Computed values

formula	case	method	remark	initial-state ΔBE(O 1s) vs. the O mean in the defect-free film [eV]	initial-state chemical shift of the O 1s XPS binding energy from the same atom's defect-free value [eV]
amorphous InGaZnO4 of low density (5.53 g/cm³)	O atom (bonded to 1 In, 1 Ga and 2 Zn; 3.44 Å from the defect) at an O vacancy holding two H (charge +2; as one H on metal and a hydroxyl; the missing O was bonded to 4 In; nearest metals In at 2.3 Å, In at 2.3 Å, In at 2.3 Å, In at 2.6 Å and Ga at 3.6 Å)	r2SCAN	not checked against measurements; a learned potential made the glass; without the cell's charged background, about 0.2 eV higher per unit of positive charge; with the core hole its sign may differ	0.35	0.20